Simulation summary

When polar orthorhombic (Pca21) ZrO<sub>2</sub> with Y on 9.38% of the cation sites and V on 9.38% of the cation sites (σ = 0, Zr<sub>26</sub>Y<sub>3</sub>V<sub>3</sub>O<sub>64</sub> SQS (one configuration), monodomain, direction 1 = longest axis, direction 3 = +P defined from the fluorite structure) is calculated with r2SCAN+rVV10 (remark: not checked against measurements; the polar phase is strongly distorted; functionals disagree widely), the substrate-clamped piezoelectric response d33,f along c is -26.22 pm/V.
When the reaction O-H* + Si(nPr)Cl3 → O-Si(nPr)Cl2* + HCl (Si(nPr)Cl3 = trichloro(propyl)silane) on amorphous SiO<sub>2</sub> with 4.1 OH/nm² (1.45 nm² surface unit cell) is calculated with rev-vdW-DF2//r2SCAN+rVV10 (remark: r2SCAN+rVV10 missed its lab check on barriers; one patch of a glass that a learned potential made; the slab has a lower form), the reaction barrier from the adsorbed state is 1.29 eV and the apparent barrier (transition state vs. separated reactants) is 0.51 eV.
We ran a collision-limit estimate on r2SCAN-D4//PBE0-D3(BJ) with Lindemann falloff on the gas-phase reaction CH3C(CH3)NC(CH3)O → CH3C(CH3)NCO + CH3 (remark: not checked against measurements) and found that its log10 of the upper limit to the rate constant in s⁻¹ at 300 °C in 100 Pa of N<sub>2</sub> is -4.8.
We ran DFT-r2SCAN on Si at the Ru(0001)/TiN(111) coincidence interface with N-terminated TiN (solute coverage 1 atom per 1.01 nm², 16:13 coincidence cell, 13.9° rotation, TiN strained 0.3% and 0.3%) (remark: this method missed its lab check; an idealized interface, with no sites tried inside the TiN) and found that its change in ideal work of separation per segregant atom, Rice-Wang thermodynamic model, segregant on the TiN fracture surface (negative if embrittling) is -0.59 eV and its shift in the work of separation per unit interface area due to segregation, for cleavage leaving the solute on TiN is -0.09 J/m^2.
We ran HSE06 (partly with r2SCAN force constants) + T-matrix and Boltzmann transport on O in an interstitial position in zinc-blende AlAs (defects of charge -2 at 1 × 10²⁰ cm⁻³, no scattering by free electrons or holes) (remark: the same calculation in r2SCAN missed its lab check on dopants that give free carriers; the defect's scattering is probably a little low) and found that its lattice contribution to thermal conductivity at 300 K including boundary scattering with L<sub>b</sub> = 20 nm is 5.92 W/m·K, its lattice contribution to thermal conductivity at 300 K including boundary scattering with L<sub>b</sub> = 100 nm is 11.5 W/m·K and its lattice contribution to thermal conductivity at 300 K including boundary scattering with L<sub>b</sub> = 1000 nm is 21.5 W/m·K.
We ran ωB97X-D3(BJ) on the transition state of the gas-phase silylation Mo((CH3)3CN)2(N(CH3)2)2 + Si2H6 → Mo((CH3)3CN)2(N(CH3)2)(SiH3) + SiH3N(CH3)2 (singlet path) and found that its imag. freq. (abs. value) is 122 cm⁻¹, its Mo–Si bond length (additional bond between the reactants) is 2.94 Å, its Mo–Si Mayer BO (additional inter-reactant bond) is 0.26 and its net Hirshfeld charge on the first reactant moiety is 0.23 e.
When pyridine adsorbed on Si(100)-(2×1), with one OH and one H on each dimer, and every OH on the same side of the row (molecular adsorption, coverage 0.85 nm⁻²) is calculated with RPBE-D3//r2SCAN+rVV10 (remark: not checked against measurements), the adsorption energy (negative if bound) is -0.68 eV.
When the reaction Ga(CF<sub>3</sub>)<sub>2</sub>(g) + e⁻ → Ga(CF<sub>3</sub>)⁺(g) + CF<sub>3</sub>⁻(g) + e⁻ is calculated with r2SCAN-D4//ωB97X-D3(BJ) (remark: not checked against measurements), the 0 K thermochemical threshold energy is 8.07 eV.
We ran DFT-HSE06 on the complex formed by Mg substituting for Ga and a missing N atom in hexagonal GaN (charge +1, spin 1/2, about Cs symmetry, nucleus: Mg with 3 N at 1.99 to 2.01 Å, part of the defect, 3.44 Å from the atom with the most spin) (remark: this charge is never the stable one; the isotropic part lacks core polarization) and found that its ²⁵Mg Fermi contact term a<sub>iso</sub> is -4.69 MHz and its ²⁵Mg axial hyperfine parameter b (A∥ = a + 2b) is -1.39 MHz.
We ran ωB97X-D3(BJ) on the TS for the homogeneous vapor-phase exchange of ligands that converts Nb(CH<sub>3</sub>O)<sub>5</sub> and Si<sub>2</sub>H<sub>6</sub> into NbH(CH<sub>3</sub>O)<sub>4</sub> and CH<sub>3</sub>OSiH<sub>2</sub>SiH<sub>3</sub> (on the singlet potential energy surface) and found that its imag. freq. (abs. value) is 97 cm⁻¹, its Nb–Si bond length (additional bond between the reactants) is 2.97 Å, its Nb–Si Mayer BO (additional inter-reactant bond) is 0.23 and its net Hirshfeld charge on the first reactant moiety is 0.20 e.
When F-doped amorphous In-Zn-O (one F_O, In:Zn = 1:3) (at an O site with original bond lengths of 1.93, 2.02 and 2.03 Å (Zn–O) and 2.11 Å (In–O)) is calculated with HSE06 (relaxed in HSE06) (remark: a learned potential made the glass; not checked against measurements; one site in one model), the (-1/+1) defect level below the bottom of the conduction band is -0.74 eV.
We ran RPBE//rev-vdW-DF2 on cyclo[CH(Si)CHCHCHCH] on Si-terminated IrSi(011) (axes b < a < c) (remark: the same calculation in rev-vdW-DF2 missed its lab check) and found that its ΔE<sub>form</sub> with SiH<sub>4</sub>, CH<sub>4</sub> and H<sub>2</sub> gases as the energy reference is 5.84 eV.
When an ordered monolayer of the thiol C12H26S (R-SH → RS* + ½ H2, R = dodecyl) on unmodified ruthenium (0001) (grafting density 3.97 molecules/nm², 1 per simulation cell) is calculated with optB88-vdW on rev-vdW-DF2 geometries (remark: this kind of calculation missed its lab check; such changes were mostly too negative; noisy by about 0.05 eV), the ΔWF upon coating is -1.49 eV.
When one chlorine atom incorporated on the silicon sublattice of ScSi at 5.4 Å below the scandium-terminated (010) face (axes c < a < b) is calculated with rev-vdW-DF2 (remark: run without spin, though it may be magnetic), the vertical position of Cl above the clean surface's outermost atoms is -4.61 Å, the Cl off-centering distance is 0.78 Å, the closest chlorine–scandium contact distance is 2.36 Å, the atoms-in-molecules (AIM) charge of chlorine is -0.98 e and the maximum host-atom displacement is 0.38 Å.
We ran transition-state theory on rev-vdW-DF2//r2SCAN+rVV10 on WCl5 adsorbed on a full inhibitor layer of bis(dimethylamino)dimethylsilane (bound by SiMe2(NMe2)2 → SiC4H12N* + C2H6N*; 1.1 per nm²), less one molecule per cell, on clean TiN(100) (1.78 nm² surface unit cell) (remark: not checked against measurements; its electronic state is in doubt; with estimated vibrations) and found that its E<sub>a</sub>(molecular desorption, 400 °C) in the Arrhenius rate law is 5.34 eV, its decadic logarithm of the molecular desorption rate constant in s⁻¹ at 250 °C is -31.9, its decadic logarithm of the molecular desorption rate constant in s⁻¹ at 400 °C is -20.4 and its decadic logarithm of the molecular desorption rate constant in s⁻¹ at 550 °C is -13.1.
We ran ωB97X-D3(BJ) on gaseous CH3SiH2Si(CH3)2CH3 and found that its molecular dipole moment is 1.00 D.
When C on O's site next to Sn on Hf's site in monoclinic HfO2 (space group P21/c) (charge +4, at a 3-fold site of O, C1 symmetry, local vibrational mode: the highest of 3, mainly a stretch of O-C) is calculated with DFT-r2SCAN (remark: its lab check passed, but had no case like this), the harmonic isotope shift ν(¹³C) − ν(¹²C) for substitution of the defect C atom is -42.9 cm⁻¹ and the ¹⁶O → ¹⁸O isotope shift of the harmonic frequency for an O atom 1.27 Å from the defect C atom is -17.3 cm⁻¹.
We ran CCSD(T)//ωB97X-D3(BJ) on the gas-phase dissociative ionization e⁻ + Ru(C4H6) → Ru⁺ + 1,3-C4H6 + 2 e⁻ (ligand: butadiene) (remark: not checked against measurements; a large triples correction; an atom's spin-orbit lowering may be too small) and found that its 0 K thermochemical threshold energy is 9.68 eV.
When the gas-phase dissociation Ti(vinyl)Cl3 → Ti(vinyl)Cl2 + Cl is calculated with B2GP-PLYP-D3(BJ)//ωB97X-D3(BJ) (remark: not checked against measurements), the bond dissociation energy D_0 is 4.17 eV.
When Cl in place of one Ru atom 2.1 Å below the Al/Ru-terminated RuAl(110) surface is calculated with r2SCAN+rVV10 on rescaled rev-vdW-DF2 geometries (remark: the same calculation in rev-vdW-DF2 missed its lab check on pure metals; the slab may have a lower magnetic state), the incorporation energy of Cl in place of Ru (Cl supplied by gaseous HCl minus ½ H<sub>2</sub>, displaced atom going to crystalline Ru) is 3.46 eV and the segregation energy E<sub>seg</sub> with respect to the same type of site at a depth of 4.2 Å (negative if this site is favoured) is -0.09 eV.
We ran HSE06-D3(BJ)//r2SCAN+rVV10 on the etch reaction 1/2 In2O3(s) + 3 H(Me2amd)(g) → In(Me2amd)3(g) + 1.5 H2O(g) (Me2amd = N,N'-dimethylacetamidinate) of In<sub>2</sub>O<sub>3</sub> (bulk) (space group Ia-3) (remark: only r2SCAN+rVV10 has a lab check's verdict) and found that its overall reaction energy, normalised to the number of atoms removed is 1.09 eV.
When the complex formed by F substituting for O and N substituting for O in alpha-Al<sub>2</sub>O<sub>3</sub> (charge 0, C1 symmetry, local vibrational mode: the only one) is calculated with DFT-r2SCAN, the fraction of the mode's kinetic energy localized on the defect's N atom is 0.73, the squared amplitude of the normalised mass-weighted eigenvector on one Al atom at a distance of 1.83 Å from the defect N is 0.07, the squared amplitude of the normalised mass-weighted eigenvector on one Al atom at a distance of 1.87 Å from the defect N is 0.02 and the angle of the mode eigenvector to the crystallographic c axis at the defect's nitrogen atom is 46 deg.
When one Cl2 molecule in fluorosilicate glass (SiOF) with 7 atomic percent fluorine (model composition Si<sub>36</sub>F<sub>8</sub>O<sub>68</sub>) (site of lowest insertion energy in one supercell, nearest atom of the unperturbed glass 2.72 Å from its center, tightest contact Cl–O 2.97 Å, thermal motion neglected) is calculated with r2SCAN+rVV10 (remark: the glass is a bond-switching model), the molecular Bader charge is 0.01 e, the intramolecular bond length is 1.983 Å, the max. atomic displ. (host atoms) is 0.30 Å and the strain energy E<sub>strain</sub> of the host glass is 0.04 eV.
We ran PBEsol ΔSCF on r2SCAN+rVV10 geometries on a surface Al atom (bonded to 6 Ni and 3 Al, and to O of the adsorbate; 0.2 Å above the adsorbate-free surface's top heavy atom; one of 2 alike) beside intact adsorbed Si(OEt)4 on bare NiAl(110) (coverage 1.08 per nm²) (remark: its lab check passed, but had no case like this; partly dissociated, with a bond stretched by over 18%; its calibration, in a metal, may not carry over) and found that its BE(Al 2p3/2) relative to the Fermi edge with single-line experimental calibration is 72.80 eV.
We ran r2SCAN-D4/SMD//B3LYP-D4 on Si–C bond cleavage in the SiC or SiCO cluster model SiF<sub>3</sub>-CH(SiH<sub>3</sub>)<sub>2</sub> by OH⁻ in aqueous solution (3 additional explicit H₂O, etchant at 1 mol L⁻¹, associative reaction path) (remark: this method missed its lab check; in ωB97M-V/SMD it lies below a neighboring minimum, so is no barrier from that side) and found that its Gibbs free energy of TS3 (4 H transfers) relative to the separated reactants at 25 °C is 25.2 kJ/mol.
When Mg substituting for Si in beta-Si<sub>3</sub>N<sub>4</sub> (space group P6<sub>3</sub>/m, hexagonal) (charge 0, spin 1, about Cs symmetry, nucleus: Si with 4 N at 1.72 to 1.74 Å, 1.74 Å from the atom with the most spin) is calculated with DD-PBE0 on HSE06 geometries, the spin-up minus spin-down electron count in the atom's Voronoi cell is 0.001 electrons.
We ran RPBE on the junction of face-centered cubic copper (111) with RuSi(110) in the CsCl structure (bottom-to-top order, 20:9 surface-cell match, maximum strain 1.1%, 14° twist between close-packed rows of successive crystals) (remark: the same calculation in r2SCAN missed its lab check; an idealized interface) and found that its work of adhesion of RuSi on Cu is 1.94 J/m^2.
We ran HSE06 + transition-state theory with a kT/h prefactor on oxygen vacancy near the a-Al<sub>2</sub>O<sub>3</sub>/a-InGaZn<sub>4</sub>O<sub>7</sub> interface (0.2 Å into the amorphous InGaZn4O7 from interface 2, total charge +1, reaction: H in the O vacancy → the vacancy + H on a nearby anion) (remark: one path at one site in one model; may include a change elsewhere in the stack; not checked against measurements) and found that its log10(k<sub>f</sub>/s⁻¹) with zero-point energy correction at 125 °C is -6.3 and its log10(k<sub>f</sub>/s⁻¹) with zero-point energy correction at 400 °C is 1.8.
We ran RPBE//rev-vdW-DF2 on an adlayer of atomic B on Mo(111) (1.2 nm² cell) and found that its average formation energy per adsorbate at a coverage of 0.8 nm⁻², relative to gas-phase BH<sub>3</sub> and H<sub>2</sub> is -1.04 eV, its average formation energy per adsorbate at a coverage of 2.5 nm⁻², relative to gas-phase BH<sub>3</sub> and H<sub>2</sub> is -1.70 eV, its average formation energy per adsorbate at a coverage of 8.3 nm⁻², relative to gas-phase BH<sub>3</sub> and H<sub>2</sub> is -1.56 eV, its average formation energy per adsorbate at a coverage of 11.6 nm⁻², relative to gas-phase BH<sub>3</sub> and H<sub>2</sub> is -1.53 eV, its average formation energy per adsorbate at a coverage of 17.5 nm⁻², relative to gas-phase BH<sub>3</sub> and H<sub>2</sub> is -1.43 eV and its average formation energy per adsorbate at a coverage of 23.3 nm⁻², relative to gas-phase BH<sub>3</sub> and H<sub>2</sub> is -1.36 eV.
When (111) cleavage through a layer of substitutional Cr on Cu sites in Cu (space group Fm-3m, cubic) (4.52 Cr atoms/nm² (1 per 4 primitive surface cells), charge-neutral supercell, cleaved between atomic layers 2.06 Å apart) is calculated with r2SCAN+rVV10 on r2SCAN geometries (remark: the same calculation in r2SCAN missed its lab check), the change in relaxed work of separation per Cr atom (bulk-to-surface segregation energy, negative if embrittling) is -0.09 eV and the relaxed (W<sub>sep</sub> − W<sub>sep</sub>,pure)/W<sub>sep</sub>,pure is -1.8 %.
When a free pair of neutral nitrogen and silicon atoms (most stable electronic state found) is calculated with scalar-relativistic r2SCAN, the highest occupied molecular orbital energy at a separation of 0.9 Å is -4.64 eV, the highest occupied molecular orbital energy at a separation of 1 Å is -6.22 eV, the highest occupied molecular orbital energy at a separation of 1.1 Å is -6.94 eV, the highest occupied molecular orbital energy at a separation of 1.2 Å is -7.37 eV, the highest occupied molecular orbital energy at a separation of 1.3 Å is -7.66 eV and the highest occupied molecular orbital energy at a separation of 1.4 Å is -7.62 eV.
We ran transition-state theory on rev-vdW-DF2//r2SCAN+rVV10 on the reaction O-H* + MoO2Cl2 → O-MoO2Cl* + HCl (first ligand exchange) on Si0.5Ge0.5(100), with OH on each dimer's Si and H on its Ge, on alternate sides of the row (surface cell area 1.22 nm²) (remark: r2SCAN+rVV10 missed its lab check on barriers; one random arrangement of the alloy) and found that its log₁₀ of the first-order rate constant for reaction from the adsorbed state, in s⁻¹, at 300 °C is 8.7 and its log₁₀ of the first-order rate constant for reaction from the adsorbed state, in s⁻¹, at 400 °C is 9.3.